Simulation summary

Experimentally, unstrained AgInSe2 (chalcopyrite, I-42d) has a band gap of 1.24 eV (direct). Calculations on chalcopyrite AISe (-4.5% strain applied along the [110] axis) with HSE03 yield a calculated band gap of 0.8 eV.